Calculated properties

Q: What does HSE06 (relaxed in HSE06) give for an O vacancy in amorphous Ga-Zn oxide (Ga:Zn = 2:1) (32 sampled sites that can trap electrons, Fermi level at the conduction band minimum) (remark: a learned potential made the glass; not checked against measurements)?
A: The share of sites whose stable charge is +2 is 9 %.